First-principles data

Crystal & Symmetry & System & Theory & Remark & Result \\
\hline
elementary step IrO(hfac)* → hfac* + IrO* over Ir(100) & - & hfac: hexafluoroacetylacetonate & rev-vdW-DF2 & this method missed its lab check; the saddle is mainly another motion than the bond's breaking & forward activation barrier from the adsorbed reactant 0.43 eV \\
amorphous indium aluminum zinc oxide (In:Al:Zn = 3:1:2 in atomic ratio) with interstitial hydrogen & - & - & HISS & a learned potential made the glass; not checked against measurements; leaves out levels buried in the valence band; some of its traps are shallow in r2SCAN, and may ionise in a larger cell & standard deviation over sites of the occupied Kohn-Sham defect level, charge -1, hydroxyl beside two trapped electrons 0.51 eV \\
single nickel adatom on tungsten (110) subjected to 1.5% in-plane biaxial compression & - & - & r2SCAN+rVV10 & this method missed its lab check on metal adatoms & adatom binding energy relative to the free atom (negative = bound) -4.763 eV \\
rutile TiO$_{2}$ & - & missing titanium atom, net spin 1 μB at charge -1 and 0 μB at charge -2, in a metastable form at charge -2 & HISS & one charge is never the lowest (negative U); depends on the cell's size & ΔQ (-1/-2) 2.86 amu^½ Å; maximum atomic displacement between charge states -1 and -2 0.22 Å \\
amorphous multicomponent oxide with In, Ga and Zn cations in a mole ratio of 3:2:1 & - & O atom (bonded to 1 In, 1 Ga and 2 Zn; 3.36 Å from the defect) at an O vacancy (charge +2; the missing O was bonded to 2 In and 1 Ga; nearest metals Ga at 2.3 Å, In at 2.5 Å, In at 2.6 Å, Zn at 2.9 Å and In at 3.1 Å) & r2SCAN & such values missed their lab check; a learned potential made the glass & C_Q(¹⁷O) -3.04 MHz; electric field gradient asymmetry parameter 0.59 \\
the reaction RuCl2(CO)3* + Si* → RuCl(CO)3* + SiCl* on Ru(0001) precovered with 12.6 Si per nm² & - & 1.59 nm² cell & rev-vdW-DF2 & this method missed its lab check on clean surfaces' barriers; the surface itself rearranges; an adsorbed state may be short-lived; it may split as it lands; the layer has a lower arrangement that the search missed; the barrier may be far too high, as the path may not begin at the reactant's lowest pose; the search may have missed a lower arrangement of the layer & transition-state energy relative to the separately adsorbed reactants 0.89 eV \\
HfSiO4 & I41/amd & F on O's site next to Si on Hf's site, charge 0, C1 symmetry, local vibrational mode: the only one, mainly a stretch of Si-F, in a phonon gap & r2SCAN & its lab check passed, but had no case like this & ν$_{harm}$ 815 1/cm; ω$_{harm}$ (²⁸Si → ³⁰Si at one Si 1.62 Å from defect F) 805 1/cm \\
MgZn7Se8 & F-43m & interstitial H, an ordered alloy, with the pure elements as reservoirs & HSE06 & a lower state may be missing; not checked against measurements & formation energy with the Fermi level at midgap 1.23 eV; favored charge state for the Fermi level at the gap center 1 e; ΔE$_{f}$(q = +1) with the Fermi energy at the VBM -0.02 eV; ΔE$_{f}$(q = -1) with the Fermi energy at the VBM 3.39 eV \\
SiH$_{3}$N(CH$_{3}$)$_{2}$* → SiH$_{2}$N(CH$_{3}$)$_{2}$* + H* elementary reaction on Si-terminated IrSi ((011) facet, axes b < a < c) with an Cl precoverage of 7.6 per nm² & - & 1.57 nm² cell & r2SCAN+rVV10//rev-vdW-DF2 & the same calculation in rev-vdW-DF2 missed its lab check on clean surfaces' barriers; the layer rearranges into a higher form than its reference, and a lower one may exist; it binds differently on the clean surface; the clean surface's value is doubtful & TS energy shift, covered minus clean surface, gas-referenced 1.62 eV \\
amorphous ternary oxide containing indium and zinc in a mole ratio of 1 to 1 & - & O atom (bonded to 1 In and 3 Zn; to 1 In and 2 Zn without the defect; 3.02 Å from the defect) at an O vacancy (charge 0; the missing O was bonded to 1 In and 3 Zn; nearest metals In at 1.5 Å, Zn at 1.9 Å, Zn at 2.2 Å, Zn at 2.9 Å and Zn at 3.3 Å) & r2SCAN & such values missed their lab check; a learned potential made the glass & C_Q(¹⁷O) -3.33 MHz; electric field gradient asymmetry parameter 0.41 \\
amorphous ternary oxide containing indium and zinc in a mole ratio of 5 to 1 & - & O atom (bonded to 3 In and 1 Zn; 3.31 Å from the defect) at an O vacancy with one H 2.1 Å away (charge -1; as H on metal; the missing O was bonded to 3 In; the metals nearest to the vacant site are In at 1.7 Å, In at 1.8 Å, In at 2.2 Å, In at 3.6 Å and In at 3.9 Å) & LAK on r2SCAN geometries & such values missed their lab check; a learned potential made the glass; the structure isn't a minimum in HSE06; metals trap two of the electrons, and in HSE06 such forms are almost never as stable as charge +1 & C_Q(¹⁷O) -2.30 MHz \\
an O vacancy with added S near the interface of amorphous La2O3 on amorphous SiO2 & - & 1.8 Å into the amorphous La2O3 from interface 1 & HSE06 & one site in one model; a nearby site is lower; a lower state of another sort isn't counted; the defect moves or rebonds away from this site; includes a wider rearrangement of the stack; its depth differs with its charge; not checked against measurements & E$_{bind}$ of S (isolated-atom reference, positive = stable against loss of the atom), same charge +1 with and without the atom 5.11 eV \\
6-atom Nb cluster on the Rh(111) surface & - & lowest form found, unreacted with the surface & r2SCAN+rVV10 & this method missed its lab check; the slab's magnetism may be an artefact & average adatom–adatom binding energy per atom of the cluster, isolated-adatom reference (positive = attractive) -0.25 eV; energy per atom above the bulk-metal reference 0.18 eV; binding energy per atom relative to free atoms (positive = bound) 6.58 eV; fragmentation energy into adsorbed clusters of 4 and 2 atoms 0.10 eV; fragmentation energy into adsorbed clusters of 3 and 3 atoms 0.01 eV \\
ordered Hf$_{0.5}$Zr$_{0.5}$O$_{2}$ & Pc, #7 & pair made of a silicon substitutional on hafnium and a silicon substitutional on hafnium, polar orthorhombic phase, Hf and Zr in alternate (001) planes, charge -1, spin 1/2, about C1 symmetry, nucleus: Hf with 7 O at 2.04 to 2.33 Å, 3.53 Å from the atom with the most spin & DD-PBE0 on HSE06 geometries & hardly checked against measurements for such a metal; this charge is never the stable one; the isotropic part lacks core polarization & ¹⁷⁷Hf isotropic hyperfine parameter a$_{iso}$ 7.67 MHz; dipolar ¹⁷⁷Hf hyperfine coupling constant T (A∥ = a$_{iso}$ + 2T) -0.36 MHz \\
NiCl on Ni/Si-terminated NiSi(111) in the presence of preadsorbed silicon (2.6 × 10¹⁴ atoms/cm²) & - & 1.16 nm² cell & rev-vdW-DF2 & - & shortest interfacial Ni–Si bond, adsorbate Ni to surface Si 2.21 Å; shortest interfacial Cl–Si bond, adsorbate Cl to surface Si 2.25 Å; Ni–Cl bond length in the adsorbate 2.31 Å \\
GeO$_{2}$ film on the Ge(001) substrate & - & interstitial H (charge +1; 7.3 Å into the Ge from the interface; nearest its centre are H at 0.0 Å, Ge at 1.7 Å and Ge at 1.7 Å) in a stack & PBEsol on HSE06 geometries & atoms' shifts narrowly missed their lab check; one small model of the interface & defect-induced Ge 2p core-level binding energy shift (initial-state approximation, mean of 2 atoms at 1.7 Å from the defect centre) 0.63 eV; defect-induced Ge 2p core-level binding energy shift (initial-state approximation, mean of 2 atoms at 3.1 Å from the defect centre) 0.27 eV; defect-induced Ge 2p core-level binding energy shift (initial-state approximation, mean of 2 atoms at 3.2 Å from the defect centre) 0.28 eV; defect-induced Ge 2p core-level binding energy shift (initial-state approximation, mean of 2 atoms at 3.3 Å from the defect centre) 0.29 eV; defect-induced Ge 2p core-level binding energy shift (initial-state approximation, mean of 2 atoms at 4.0 Å from the defect centre) 0.22 eV; defect-induced Ge 2p core-level binding energy shift (initial-state approximation, mean of 3 atoms at 4.1 Å from the defect centre) 0.23 eV \\
AlN & - & pair made of a missing aluminum atom and a carbon substitutional on nitrogen, net spin 0 μB at charge 0 and 1 μB at charge -1, in a metastable form at charge 0 & HSE06 + one-dimensional multiphonon theory & one charge is never the lowest (negative U); the same atoms are lower as another defect; a lower electronic state was found; other routes probably dominate; such values missed their lab check badly, and real capture can be far faster & σ$_{p}$ (direct multiphonon, 300 K, q = -1) 4.3e-15 cm²; σ$_{p}$ (direct multiphonon, 150 K, q = -1) 8.3e-15 cm²; σ$_{p}$ (direct multiphonon, 450 K, q = -1) 2.9e-15 cm²; hole trapping coefficient at 300 K via direct multiphonon emission, trap charge state -1 prior to capture 3.9e-08 cm³/s; E$_{a}$ of the hole-capture cross-section σ$_{p}$(T) around 300 K (initial charge state q = -1) -0.02 eV \\
amorphous Ta$_{50}$Si$_{20}$N$_{30}$ with one Ta atom replaced by Sb & - & mean over sites & r2SCAN & not checked against measurements; a learned potential made the glass; some hops differ from the host atom's; sites were chosen for an easy hop of the host's atom & solute–vacancy binding energy for an adjacent Ta vacancy (positive = attraction) 0.88 eV; activation energy of the vacancy hop relative to that of Ta itself (difference in barriers minus vacancy binding) -2.31 eV \\
In–O bond cleavage in In(OH)$_{2}$(H$_{2}$O)-OIn(OH)$_{2}$(H$_{2}$O) (a cluster model of In$_{2}$O$_{3}$) by H$_{3}$PO$_{4}$ in aqueous solution & - & 3 further explicit waters, etchant at 1 mol/L, a path on which the metal first binds the new group & ωB97M-V/SMD//B3LYP-D4 & this method missed its lab check; includes the metal's uptake of water; the metal may hold too few waters; forms with a further bridge, which can be much lower, were left out & product-complex free energy at 25 °C, referenced to the free reactants -92.6 kJ/mol \\
α-Al$_{2}$O$_{3}$ & - & nitrogen in an interstitial position, net spin 1 μB at charge +2 and 2 μB at charge +1 & HISS & the same atoms are lower as another defect; a lower electronic state was found; one vibration describes it poorly; the carrier changes its orbital on the way; such barriers missed their lab check, and real ones can be far lower & E$_{b}$,p (classical, CC diagram, q = +1 before capture) 0.02 eV \\
InGaZnO$_{4}$ in a low-density amorphous state at 5.53 g/cm³ & - & O atom (neighbours Zn at 1.93 Å (which has 5 O), Zn at 1.95 Å (5 O), Ga at 1.98 Å (5 O), Zn at 2.36 Å (5 O)), defect-free, quenched sample 5, 1 eV broadening, energy scale calibrated to ZnO's measured peak & r2SCAN with half a core hole & not checked against measurements; a learned potential made the glass & O K-edge XAS peak cross-section (1st of 3 peaks) 0.96 Mb; absolute height of the 2nd of 3 peaks in the oxygen K-edge absorption spectrum 0.80 Mb; O K-edge XANES peak cross-section (peak 3 of 3) 0.91 Mb \\
[ReO$_{3}$(OH)(H$_{2}$O)](aq) + C$_{6}$H$_{6}$O$_{2}$(aq) = [ReO$_{3}$(C$_{6}$H$_{5}$O$_{2}$)(H$_{2}$O)](aq) + H$_{2}$O & - & ligand, in any protonation state: catecholate & PBE0-D3(BJ)/SMD//B3LYP-D4 with 12 explicit outer waters & not checked against measurements, and ωB97M-V/SMD's mean absolute error on binding constants is 2.5 log units; a species may have a lower form; a species often fell apart among outer waters & log10(K$_{eq}$) at T = 25 °C 1.4 \\
monoclinic ZrO2 & P21/c & F on O's site next to La on Zr's site, charge +1, spin 1/2, on the O site with 3 Zr at a mean 2.09 Å, about C1 symmetry, nucleus: O with 3 Zr at 2.15 to 2.25 Å and 1 La at 2.40 Å, 4.48 Å from the atom with the most spin & r2SCAN on HSE06 geometries & a lower, rearranged state exists & ¹⁷O quadrupolar coupling constant C$_{Q}$ 0.80 MHz; net unpaired spin inside the atomic Voronoi polyhedron 0.018 electrons \\
Mo3Si & Pm-3n & Cr migration by the vacancy mechanism, on Mo's site, paired with a vacancy of Mo & r2SCAN & not checked against measurements & vacancy–solute binding energy, positive for attraction 0.02 eV \\
cubic AlNb$_{3}$ & Pm-3n, #223 & free-standing [100] nanowire (d = 0.59 nm), 8 atoms per repeat, as Al2Nb6, in a competing spin state with moments of up to 0.28 μB that sum to 0.26 μB & r2SCAN & magnetic here, unlike the bulk, perhaps spuriously; functionals differ widely on its moments & relative energy per cell of 8 atoms (reference spin state: largest moment 0.47 μB, sum of moments 0.91 μB) -0.006 eV \\
(V_N + 2H) defect near the interface of Si$_{3}$N$_{4}$ with the Si(001) substrate & - & 2.1 Å into the amorphous Si3N4 from interface 1 & HISS & one site in one model; not checked against measurements & binding energy of 2 H relative to free atoms (positive = bound), in charge state 0 before and after 5.81 eV \\
amorphous In-Ga oxide (In:Ga = 1:5) & - & Ga atom (bonded to 4 O; 2.93 Å from the defect) at interstitial H (charge +1; as a hydroxyl; nearest metals Ga at 2.5 Å, In at 2.6 Å, Ga at 2.6 Å, In at 2.6 Å and Ga at 2.7 Å) & HSE06 on r2SCAN geometries & such values missed their lab check; a learned potential made the glass & ⁷¹Ga QCC (C_Q) 22.8 MHz \\
glassy Ga$_{2}$O$_{3}$ & - & Ga atom (bonded to 4 O; 2.63 Å from the defect) at interstitial H (charge -1; as H on metal; nearest metals Ga at 1.5 Å, Ga at 2.6 Å, Ga at 2.6 Å, Ga at 2.7 Å and Ga at 3.4 Å) & r2SCAN & not checked against measurements; a learned potential made the glass; usually not the lowest form at this charge; without the cell's charged background, about 0.2 eV higher per unit of positive charge; with the core hole its sign may differ & initial-state ΔBE(Ga 1s) vs. the Ga mean in the defect-free film -0.14 eV; initial-state gallium 1s core-electron binding energy minus that of the same atom without the defect -0.03 eV \\
Sc-doped anatase TiO$_{2}$ with 1 Sc on the Ti sublattice and 1 Li at interstitial sites per 16 f.u. & - & lowest arrangement found, stress-free, space group Pmm2 & HSE06 on r2SCAN+rVV10 geometries & not checked against measurements & computed E$_{gap}$ 3.61 eV \\
reaction Mo(C6H6)2* + O* → Mo(cyclo[CCHCHCHCHCH])(C6H6)* + OH* on Mo(321) & - & - & optB88-vdW//rev-vdW-DF2 & the same calculation in rev-vdW-DF2 missed its lab check; an adsorbate's ring lies on the surface, and has nearly left its metal; the barrier may be far too high, as the path may not begin at the reactant's lowest pose & transition-state energy relative to the separately adsorbed reactants 1.69 eV \\
GaAs & - & titanium in an interstitial position, charge +2, spin 1, about C3v symmetry, nucleus: Ga with 4 As at 2.36 to 2.53 Å and 1 Ti at 2.71 Å, 2.71 Å from the atom with the most spin & DD-PBE0 on HSE06 geometries & - & net unpaired spin inside the atomic Voronoi polyhedron 0.024 electrons \\
isolated Mg adatom on fully H-terminated diamond(111), one H per top C atom & - & - & r2SCAN+rVV10 & this method missed its lab check on barriers; a barrier under about 0.01 eV isn't resolved & E$_{a}$ for hopping along the fast-diffusion direction 0.000 eV \\